DFT results

Task: estimate the B3LYP-D4/C-PCM with 12 explicit outer waters result for [TeCl₂(OH)₂(H₂O)] in water (square pyramidal, singlet).
Answer: mean bond length from Te to Cl 2.608 Å, mean bond length from Te to hydroxide 1.950 Å, mean bond length from Te to water 2.506 Å, number of hydrogen bonds donated to the outer waters 4 and number of hydrogen bonds accepted from the outer waters 5

Task: estimate the transition-state theory on HSE06-D3(BJ)//r²SCAN+rVV10 result for the reaction O-[C3H9Si]* + MoCl5 → O-MoCl4* + [C3H9Si]Cl at a full inhibitor layer of (dimethylamino)trimethylsilane (bound by SiMe3(NMe2) + H* → SiC3H9* + C2H7N; 2.8 per nm²) on Cu native-oxide surrogate, Cu₂O(100) with 5.6 bridging OH per square nanometer (1.43 nm² supercell, gas pressure 10 Pa) (remark: not checked against measurements; an unconfirmed saddle; its electronic state is in doubt; the adsorbed precursor is ionized, so this holds only at about one per cell; with estimated vibrations).
Answer: log10 of the rate constant of the reaction from the adsorbed state in s⁻¹ (400 °C) -6.9

Q: What does r²SCAN give for cubic TiN [Fm3̄m, #225] (uniaxial tension along [100] superimposed on a constant hydrostatic pressure of 8 GPa, other stress components relaxed, stress and strain relative to the hydrostatic state) (remark: past the first instability in r2SCAN)?
A: The transverse strain (along [010], at 10% tensile strain) is -1.4 %, the transverse strain (along [010], at 12.5% tensile strain) is -1.8 %, the transverse strain (along [010], at 15% tensile strain) is -2.1 %, the transverse strain (along [010], at 17.5% tensile strain) is -2.4 % and the transverse strain (along [010], at 20% tensile strain) is -2.7 %.

Task: estimate the HISS result for an O vacancy near the interface of amorphous HfO2 on amorphous In3GaZn2O8 (0.5 Å into the amorphous In3GaZn2O8 from interface 1) (remark: one site in one model; the glass itself may hold the carrier; a lower structure may be missing; the same calculation in HSE06 missed its lab check).
Answer: transition level above valence band of amorphous In3GaZn2O8 (+2/0) 2.32 eV

Task: estimate the r²SCAN-D4//ωB97X-D3(BJ) result for gaseous Mo(OMe)4 (name: tetramethoxomolybdenum) (remark: a ground state's spin is unsure).
Answer: electronic energy of the triplet relative to the singlet -0.03 eV

Q: What does B2GP-PLYP-D3(BJ)//ωB97X-D3(BJ) give for the gas-phase dissociative electron attachment e⁻ + Ir(C5Me5)(C2H4)2 → Ir(C2H4)2⁻ + C5Me5 (remark: not checked against measurements)?
A: The thermochemical threshold energy at 0 K is 3.36 eV.

Task: estimate the r²SCAN+rVV10 result for a free-standing (100) slab of monoclinic (P21/c) HfO₂ with 6 cation layers (without adsorbed species) (remark: this method missed its lab check).
Answer: change from the bulk in the spacing between cation layers 1 and 2 (counted from the surface, mean of both faces) -2.2 %, change from the bulk in the spacing between cation layers 2 and 3 (counted from the surface, mean of both faces) 0.2 % and change from the bulk in the spacing between cation layers 3 and 4 (counted from the surface, mean of both faces) -0.2 %

Task: estimate the a collision-limit estimate on r²SCAN-D4//PBE0-D3(BJ) result for the gas-phase reaction Mo(C4H6)(CO)4 → Mo(CO)4 + butadiene (C4H6: butadiene) (remark: not checked against measurements).
Answer: log10 of an upper bound on the high-pressure rate constant in s⁻¹ (200 °C) -2.3, log10 of an upper bound on the high-pressure rate constant in s⁻¹ (300 °C) 1.6 and log10 of an upper bound on the high-pressure rate constant in s⁻¹ (400 °C) 4.2

Q: What does ωB97M-V//ωB97X-D3(BJ) give for gaseous AgS⁻ (anion of: silver monosulfide)?
A: The ground-state spin multiplicity is 1.

Task: estimate the LAK on r²SCAN geometries result for a Zn atom (neighbours O at 1.90, 1.95 and 2.00 Å; nearest metal Zn at 2.85 Å; 2.21 Å from the defect) at an O vacancy (charge +1; the missing O was bonded to 2 Ga and 1 Zn; nearest metals Ga at 1.6 Å, Ga at 1.9 Å, Zn at 2.2 Å, Zn at 3.0 Å and Zn at 3.4 Å) in gallium zinc oxide (amorphous, 1 Ga per 5 Zn) (remark: not checked against measurements; a learned potential made the glass; the structure isn't a minimum in HSE06; the isotropic part lacks core polarization; this form is never the stable one in HSE06).
Answer: isotropic ⁶⁷Zn hyperfine coupling -10.3 MHz, principal ⁶⁷Zn hyperfine value (smallest in size) -6.3 MHz, principal ⁶⁷Zn hyperfine value (middle in size) -12.0 MHz and principal ⁶⁷Zn hyperfine value (largest in size) -12.6 MHz

Task: estimate the rev-vdW-DF2 result for the reaction Mo((CH3)3CN)2(N(CH3)2)2* → Mo(CH3C(CH2)(CH3)N)((CH3)3CN)(N(CH3)2)2* + H* on Mo(110) precovered with 4.6 NH per nm² (1.75 nm² cell).
Answer: C-H distance in the transition state (breaking bond) 1.56 Å, magnitude of the transition state's imaginary frequency (rigid slab) 1072 cm-1, net Bader charge on the adsorbate in the transition state -1.99 e and zero-point correction to the forward barrier -0.18 eV

Q: What does HSE06 give for the point defect Ag_Ti in rutile TiO₂ [P4₂/mnm, #136] (net spin moment: 0 μB for charge -1, 1 μB for charge -2, metastable defect configuration for charge -2) (remark: the spin is unsure; a lower electronic state was found; depends on the cell's size; such energies were too low in their lab check)?
A: The vertical emission energy if radiative (electron capture at charge -1) is 1.13 eV and the vertical photoionization energy (electron release from charge -2) is 3.27 eV.

Task: estimate the r²SCAN-D4/SMD//B3LYP-D4 with 12 explicit outer waters result for the aqueous half-reaction [Cu(NH3)3(H2O)2]²⁺ + e⁻ ⇌ [Cu(NH3)3(H2O)]⁺ + H2O (remark: the method's mean absolute error on like measurements is 0.30 V).
Answer: standard reduction potential vs SHE -0.20 V

Task: estimate the HSE06 (relaxed in HSE06) result for one added water molecule (whole or as two hydroxyls) in amorphous Ga-Zn oxide (Ga:Zn = 5:1) (at a site beside a void where it rests at charge 0 as two hydroxyls, with O bonded to Ga at 1.90 Å, Ga at 1.93 Å, Zn at 2.18 Å, and O bonded to Ga at 1.89 Å) (remark: a learned potential made the glass; not checked against measurements, and a related check on crystals missed; one site in one model; includes a lasting rearrangement of the glass).
Answer: energy as two hydroxyls less that as the whole molecule -0.03 eV

Task: estimate the r²SCAN result for an O atom (neighbours Ga at 1.92 Å (which has 4 O), Zn at 1.98 Å (3 O), In at 2.13 Å (5 O); 2.26 Å from the defect) at an O vacancy holding one H (charge 0; as H on metal; the missing O was bonded to 2 Ga and 2 Zn; nearest metals Zn at 1.4 Å, Ga at 1.9 Å, Ga at 2.3 Å, Zn at 2.6 Å and Zn at 3.0 Å) in amorphous InGaZnO_x (In/Ga/Zn molar ratio 1/1/4) (remark: a learned potential made the glass; this form is never the stable one in HSE06).
Answer: net s spin on the atom (in its PAW sphere) 0.002 electrons and net p spin on the atom (in its PAW sphere) 0.066 electrons

Q: What does r²SCAN+rVV10 give for atomic F adsorbed on bare Ru(10-10) (coverage 1.09 per nm²)?
A: The deformation energy of the surface is 0.07 eV, the interaction energy of the deformed adsorbate and surface is -4.52 eV, the nonlocal dispersion term of the adsorption energy is -0.08 eV, the zero-point energy change on adsorption is 0.04 eV and the highest harmonic wavenumber of the adsorbate is 430 cm-1.

Task: estimate the r²SCAN+rVV10 result for the etch step (*Ge)(*Si)SiF2 + F(g) → (*Si)SiF3 + *Ge• (F• breaking the Si-Ge back bond, from the Si side; once the site has reacted with 1 F2; Ge in place of one of the site's Si neighbours) on silicon (100)-(2×1) with a single fluorine on each dimer atom (lateral cell area of 1.18 nm²) (remark: this method missed its lab check on barriers; no saddle was found; semilocal DFT tends to lower or remove radicals' barriers; the path was followed in a higher electronic state).
Answer: activation barrier (from the start of the path) 0.00 eV

Q: What does r²SCAN give for an O atom (bonded to 1 In and 2 Ga at 1.86 to 2.09 Å) in InGaZnO₄ in a low-density amorphous state at 4.75 g/cm³ (defect-free quenched configuration #8) (remark: such values missed their lab check; a learned potential made the glass)?
A: The quadrupole coupling C_Q of ¹⁷O is 5.19 MHz and the field-gradient asymmetry η is 0.35.

Task: estimate the HISS result for amorphous indium zinc oxide (1:5 In:Zn) with one O replaced by N (O site originally coordinated by three Zn at 1.96, 1.98 and 2.00 Å and one In at 2.23 Å) (remark: a learned potential made the glass; not checked against measurements, and a related check on crystals missed; a single hole may be bound too weakly; one site in one model).
Answer: transition level below conduction band (+1/0) 1.42 eV, transition level below conduction band (0/-1) 0.87 eV, transition level above valence band (+1/0) 1.40 eV and transition level above valence band (0/-1) 1.94 eV

Task: estimate the RPBE//r²SCAN+rVV10 result for the reaction SiH4(g) + H* → SiH3* + H2(g) (exchange with a surface group; the two bonds swap partners) at a surface Ge atom next to Ge on H-terminated Si(001)-(2×1) (2.36 nm² slab cell) (remark: not checked against measurements).
Answer: adsorption energy before reaction (negative if bound) 0.19 eV, reaction energy (from the separated reactants to the separated products) -0.10 eV, reaction energy (from the separated reactants to the adsorbed products, before desorption) -0.11 eV and desorption energy of the gaseous product 0.01 eV

Q: What does r²SCAN-D4//PBE0-D3(BJ) give for the gas-phase reaction AlCl2Br → AlClBr + Cl (remark: not checked against measurements)?
A: The bond dissociation enthalpy at 298 K is 469.8 kJ/mol.

Q: What does r²SCAN on r²SCAN+rVV10 geometries give for an O atom (in Cl3H2HfO3Si; bonded to H and Hf; accepting an H bond from O; one of 2 alike) of the adsorbed product of the step Hf-O-H* + SiCl4 → Hf-O-SiCl3* + HCl (earlier: HfCl4 binds at O-H and loses Cl as HCl, then H2O replaces the grafted group's Cl with OH, releasing HCl (three times)) on α-cristobalite SiO2(101) with 4.9 single silanols per nm² (coverage 0.61 per nm²) (remark: the product may have lower forms)?
A: The Bader charge of O (ground state) is -1.30 e, the Bader charge of O (with the core hole, counting its charge) is -0.77 e and the adsorbate's gain of Bader electrons with the core hole (which overstates the charge transfer) is 0.16.

Q: What does HSE06-D3(BJ)//r²SCAN+rVV10 give for the reaction La* + F* + HBr(g) → LaBr* + HF(g) at a top La atom (originally bonded to 9 F) on LaF3(0001) (1.33 nm² cell) (remark: not checked against measurements)?
A: The reaction energy of the ligand's uptake is -0.42 eV.

Q: What does r²SCAN+rVV10 give for MoO2Cl2 adsorbed on a full inhibitor layer of benzenethiol (bound by PhSH + OH* → C6H5S* + H2O; 2.7 per nm²) on amorphous Al₂O₃ with 7.2 OH per 100 Å² of surface (lateral cell area: 1.11 nm²) (remark: one patch of a glass that a learned potential made; the slab has a lower form)?
A: The shortest distance from the molecule's Mo to an inhibitor's S is 2.51 Å, the height of the precursor's Mo above the undisturbed layer's top heavy atom is -2.4 Å and the net Bader charge of the adsorbed molecule is -0.31 e.